Calculated properties

G0W0@ωB97X-D3(BJ)//ωB97X-D3(BJ) predicts that gaseous GaH2(NH3) (name: amminedihydridogallium) (remark: not checked against measurements) has an ionisation energy of occupied level 1, counted from the highest, degenerate levels grouped of 6.6 eV, an ionisation energy of occupied level 2, counted from the highest, degenerate levels grouped of 9.9 eV, an ionisation energy of occupied level 3, counted from the highest, degenerate levels grouped of 10.4 eV, an ionisation energy of occupied level 4, counted from the highest, degenerate levels grouped of 11.7 eV, an ionisation energy of occupied level 5, counted from the highest, degenerate levels grouped of 12.1 eV and an ionisation energy of occupied level 6, counted from the highest, degenerate levels grouped of 14.9 eV. G0W0@ωB97X-D3(BJ)//ωB97X-D3(BJ) gives gaseous IrH2Cl2 (name: dichlorodihydridoiridium) (remark: not checked against measurements) an ionisation energy of occupied level 1, counted from the highest, degenerate levels grouped of 9.3 eV, an ionisation energy of occupied level 2, counted from the highest, degenerate levels grouped of 9.6 eV, an ionisation energy of occupied level 3, counted from the highest, degenerate levels grouped of 10.0 eV, an ionisation energy of occupied level 4, counted from the highest, degenerate levels grouped of 10.9 eV, an ionisation energy of occupied level 5, counted from the highest, degenerate levels grouped of 11.4 eV and an ionisation energy of occupied level 6, counted from the highest, degenerate levels grouped of 11.5 eV. G0W0@ωB97X-D3(BJ)//ωB97X-D3(BJ) gives gaseous GeCl3(StBu) (name: (tert-butanethiolato)trichlorogermane) an ionisation energy of occupied level 1, counted from the highest, degenerate levels grouped of 9.8 eV, an ionisation energy of occupied level 2, counted from the highest, degenerate levels grouped of 11.1 eV, an ionisation energy of occupied level 3, counted from the highest, degenerate levels grouped of 11.8 eV, an ionisation energy of occupied level 4, counted from the highest, degenerate levels grouped of 12.4 eV, an ionisation energy of occupied level 5, counted from the highest, degenerate levels grouped of 12.8 eV and an ionisation energy of occupied level 6, counted from the highest, degenerate levels grouped of 13.5 eV. G0W0@ωB97X-D3(BJ)//ωB97X-D3(BJ) gives gaseous ZnEtF (name: ethylfluorozinc) an ionisation energy of occupied level 1, counted from the highest, degenerate levels grouped of 10.6 eV. G0W0@ωB97X-D3(BJ)//ωB97X-D3(BJ) predicts that gaseous HfCl2(OEt) (name: dichloro(ethoxo)hafnium) (remark: not checked against measurements) has an ionisation energy of occupied level 1, counted from the highest, degenerate levels grouped of 7.3 eV, an ionisation energy of occupied level 2, counted from the highest, degenerate levels grouped of 11.3 eV, an ionisation energy of occupied level 3, counted from the highest, degenerate levels grouped of 11.6 eV, an ionisation energy of occupied level 4, counted from the highest, degenerate levels grouped of 11.9 eV, an ionisation energy of occupied level 5, counted from the highest, degenerate levels grouped of 11.9 eV and an ionisation energy of occupied level 6, counted from the highest, degenerate levels grouped of 12.1 eV. G0W0@ωB97X-D3(BJ)//ωB97X-D3(BJ) gives gaseous IrH3 (name: iridium trihydride) (remark: not checked against measurements) an ionisation energy of occupied level 1, counted from the highest, degenerate levels grouped of 9.0 eV, an ionisation energy of occupied level 2, counted from the highest, degenerate levels grouped of 12.5 eV and an ionisation energy of occupied level 3, counted from the highest, degenerate levels grouped of 12.8 eV. G0W0@ωB97X-D3(BJ)//ωB97X-D3(BJ) gives gaseous Ge(SiH3)4 (name: tetrakis(silyl)germane) an ionisation energy of occupied level 1, counted from the highest, degenerate levels grouped of 9.9 eV, an ionisation energy of occupied level 2, counted from the highest, degenerate levels grouped of 12.6 eV, an ionisation energy of occupied level 3, counted from the highest, degenerate levels grouped of 12.9 eV, an ionisation energy of occupied level 4, counted from the highest, degenerate levels grouped of 15.3 eV, an ionisation energy of occupied level 5, counted from the highest, degenerate levels grouped of 17.8 eV and an ionisation energy of occupied level 6, counted from the highest, degenerate levels grouped of 19.3 eV. G0W0@ωB97X-D3(BJ)//ωB97X-D3(BJ) gives gaseous Y(SiH3)3 (name: tris(silyl)yttrium) (remark: not checked against measurements) an ionisation energy of occupied level 1, counted from the highest, degenerate levels grouped of 8.7 eV, an ionisation energy of occupied level 2, counted from the highest, degenerate levels grouped of 9.8 eV, an ionisation energy of occupied level 3, counted from the highest, degenerate levels grouped of 12.0 eV, an ionisation energy of occupied level 4, counted from the highest, degenerate levels grouped of 17.1 eV, an ionisation energy of occupied level 5, counted from the highest, degenerate levels grouped of 33.5 eV and an ionisation energy of occupied level 6, counted from the highest, degenerate levels grouped of 34.3 eV. G0W0@ωB97X-D3(BJ)//ωB97X-D3(BJ) gives gaseous InMe2(OSiH3) (name: dimethyl(siloxo)indium) an ionisation energy of occupied level 1, counted from the highest, degenerate levels grouped of 9.9 eV. G0W0@ωB97X-D3(BJ)//ωB97X-D3(BJ) gives gaseous InF2(OH) (name: difluoro(hydroxo)indium) an ionisation energy of occupied level 1, counted from the highest, degenerate levels grouped of 12.5 eV. G0W0@ωB97X-D3(BJ)//ωB97X-D3(BJ) gives gaseous Mo(CO)(NH3) (name: ammine(carbonyl)molybdenum) (remark: not checked against measurements) an ionisation energy of occupied level 1, counted from the highest, degenerate levels grouped of 5.4 eV, an ionisation energy of occupied level 2, counted from the highest, degenerate levels grouped of 6.5 eV, an ionisation energy of occupied level 3, counted from the highest, degenerate levels grouped of 6.7 eV, an ionisation energy of occupied level 4, counted from the highest, degenerate levels grouped of 7.1 eV, an ionisation energy of occupied level 5, counted from the highest, degenerate levels grouped of 7.3 eV and an ionisation energy of occupied level 6, counted from the highest, degenerate levels grouped of 12.5 eV. G0W0@ωB97X-D3(BJ)//ωB97X-D3(BJ) gives gaseous RuF4 (name: ruthenium tetrafluoride) (remark: not checked against measurements) an ionisation energy of occupied level 1, counted from the highest, degenerate levels grouped of 13.0 eV, an ionisation energy of occupied level 2, counted from the highest, degenerate levels grouped of 13.3 eV, an ionisation energy of occupied level 3, counted from the highest, degenerate levels grouped of 13.9 eV, an ionisation energy of occupied level 4, counted from the highest, degenerate levels grouped of 14.3 eV, an ionisation energy of occupied level 5, counted from the highest, degenerate levels grouped of 14.7 eV and an ionisation energy of occupied level 6, counted from the highest, degenerate levels grouped of 15.1 eV. G0W0@ωB97X-D3(BJ)//ωB97X-D3(BJ) gives gaseous Ir(SiH3)(CO) (name: carbonyl(silyl)iridium) (remark: not checked against measurements) an ionisation energy of occupied level 1, counted from the highest, degenerate levels grouped of 8.1 eV, an ionisation energy of occupied level 2, counted from the highest, degenerate levels grouped of 8.6 eV, an ionisation energy of occupied level 3, counted from the highest, degenerate levels grouped of 9.5 eV, an ionisation energy of occupied level 4, counted from the highest, degenerate levels grouped of 10.0 eV, an ionisation energy of occupied level 5, counted from the highest, degenerate levels grouped of 10.9 eV and an ionisation energy of occupied level 6, counted from the highest, degenerate levels grouped of 12.4 eV. G0W0@ωB97X-D3(BJ)//ωB97X-D3(BJ) gives gaseous Ru(Me-amd)2 (name: bis(N,N'-dimethylacetamidinato)ruthenium) (remark: not checked against measurements) an ionisation energy of occupied level 1, counted from the highest, degenerate levels grouped of 6.3 eV, an ionisation energy of occupied level 2, counted from the highest, degenerate levels grouped of 6.8 eV, an ionisation energy of occupied level 3, counted from the highest, degenerate levels grouped of 6.8 eV, an ionisation energy of occupied level 4, counted from the highest, degenerate levels grouped of 7.1 eV, an ionisation energy of occupied level 5, counted from the highest, degenerate levels grouped of 7.4 eV and an ionisation energy of occupied level 6, counted from the highest, degenerate levels grouped of 7.6 eV. G0W0@ωB97X-D3(BJ)//ωB97X-D3(BJ) gives gaseous BeI (name: beryllium monoiodide) (remark: not checked against measurements) an ionisation energy of occupied level 1, counted from the highest, degenerate levels grouped of 8.5 eV, an ionisation energy of occupied level 2, counted from the highest, degenerate levels grouped of 10.4 eV, an ionisation energy of occupied level 3, counted from the highest, degenerate levels grouped of 12.2 eV, an ionisation energy of occupied level 4, counted from the highest, degenerate levels grouped of 12.5 eV and an ionisation energy of occupied level 5, counted from the highest, degenerate levels grouped of 21.3 eV. G0W0@ωB97X-D3(BJ)//ωB97X-D3(BJ) predicts that gaseous Sb(NMe2) (name: (dimethylamido)antimony) (remark: not checked against measurements; a ground state's spin is unsure) has an ionisation energy of occupied level 1, counted from the highest, degenerate levels grouped of 7.0 eV, an ionisation energy of occupied level 2, counted from the highest, degenerate levels grouped of 8.2 eV, an ionisation energy of occupied level 3, counted from the highest, degenerate levels grouped of 8.5 eV, an ionisation energy of occupied level 4, counted from the highest, degenerate levels grouped of 9.6 eV, an ionisation energy of occupied level 5, counted from the highest, degenerate levels grouped of 10.9 eV and an ionisation energy of occupied level 6, counted from the highest, degenerate levels grouped of 11.5 eV. G0W0@ωB97X-D3(BJ)//ωB97X-D3(BJ) predicts that gaseous VF3 (name: vanadium trifluoride) (remark: not checked against measurements) has an ionisation energy of occupied level 1, counted from the highest, degenerate levels grouped of 10.7 eV, an ionisation energy of occupied level 2, counted from the highest, degenerate levels grouped of 10.8 eV, an ionisation energy of occupied level 3, counted from the highest, degenerate levels grouped of 14.9 eV, an ionisation energy of occupied level 4, counted from the highest, degenerate levels grouped of 15.4 eV, an ionisation energy of occupied level 5, counted from the highest, degenerate levels grouped of 15.7 eV and an ionisation energy of occupied level 6, counted from the highest, degenerate levels grouped of 16.1 eV. G0W0@ωB97X-D3(BJ)//ωB97X-D3(BJ) gives gaseous Sn(hmds)(OH) (name: (bis(trimethylsilyl)amido)(hydroxo)tin) an ionisation energy of occupied level 1, counted from the highest, degenerate levels grouped of 8.8 eV. G0W0@ωB97X-D3(BJ)//ωB97X-D3(BJ) predicts that gaseous Ni(CO)2(thf) (name: dicarbonyl(tetrahydrofuran)nickel) (remark: not checked against measurements) has an ionisation energy of occupied level 1, counted from the highest, degenerate levels grouped of 7.0 eV, an ionisation energy of occupied level 2, counted from the highest, degenerate levels grouped of 7.2 eV, an ionisation energy of occupied level 3, counted from the highest, degenerate levels grouped of 7.3 eV, an ionisation energy of occupied level 4, counted from the highest, degenerate levels grouped of 7.6 eV, an ionisation energy of occupied level 5, counted from the highest, degenerate levels grouped of 11.0 eV and an ionisation energy of occupied level 6, counted from the highest, degenerate levels grouped of 12.9 eV. G0W0@ωB97X-D3(BJ)//ωB97X-D3(BJ) gives gaseous CuH(dmap) (name: (1-dimethylamino-2-propoxo)hydridocopper) (remark: not checked against measurements) an ionisation energy of occupied level 1, counted from the highest, degenerate levels grouped of 8.8 eV, an ionisation energy of occupied level 2, counted from the highest, degenerate levels grouped of 9.1 eV, an ionisation energy of occupied level 3, counted from the highest, degenerate levels grouped of 9.5 eV, an ionisation energy of occupied level 4, counted from the highest, degenerate levels grouped of 10.3 eV, an ionisation energy of occupied level 5, counted from the highest, degenerate levels grouped of 10.8 eV and an ionisation energy of occupied level 6, counted from the highest, degenerate levels grouped of 10.8 eV. G0W0@ωB97X-D3(BJ)//ωB97X-D3(BJ) gives gaseous CoCl2(PMe3) (name: dichloro(trimethylphosphine)cobalt) (remark: not checked against measurements) an ionisation energy of occupied level 1, counted from the highest, degenerate levels grouped of 8.9 eV, an ionisation energy of occupied level 2, counted from the highest, degenerate levels grouped of 9.4 eV, an ionisation energy of occupied level 3, counted from the highest, degenerate levels grouped of 10.0 eV, an ionisation energy of occupied level 4, counted from the highest, degenerate levels grouped of 10.2 eV, an ionisation energy of occupied level 5, counted from the highest, degenerate levels grouped of 10.3 eV and an ionisation energy of occupied level 6, counted from the highest, degenerate levels grouped of 10.6 eV. G0W0@ωB97X-D3(BJ)//ωB97X-D3(BJ) predicts that gaseous Te(NCO)2 (name: bis(isocyanato)tellurium) has an ionisation energy of occupied level 1, counted from the highest, degenerate levels grouped of 8.8 eV. G0W0@ωB97X-D3(BJ)//ωB97X-D3(BJ) gives gaseous PhCN (name: benzonitrile) an ionisation energy of occupied level 1, counted from the highest, degenerate levels grouped of 9.9 eV, an ionisation energy of occupied level 2, counted from the highest, degenerate levels grouped of 10.0 eV, an ionisation energy of occupied level 3, counted from the highest, degenerate levels grouped of 12.3 eV, an ionisation energy of occupied level 4, counted from the highest, degenerate levels grouped of 12.6 eV, an ionisation energy of occupied level 5, counted from the highest, degenerate levels grouped of 13.0 eV and an ionisation energy of occupied level 6, counted from the highest, degenerate levels grouped of 13.3 eV. G0W0@ωB97X-D3(BJ)//ωB97X-D3(BJ) gives gaseous HfCp (name: (cyclopentadienyl)hafnium) (remark: not checked against measurements) an ionisation energy of occupied level 1, counted from the highest, degenerate levels grouped of 6.0 eV, an ionisation energy of occupied level 2, counted from the highest, degenerate levels grouped of 6.0 eV, an ionisation energy of occupied level 3, counted from the highest, degenerate levels grouped of 6.5 eV, an ionisation energy of occupied level 4, counted from the highest, degenerate levels grouped of 9.5 eV, an ionisation energy of occupied level 5, counted from the highest, degenerate levels grouped of 13.5 eV and an ionisation energy of occupied level 6, counted from the highest, degenerate levels grouped of 13.8 eV.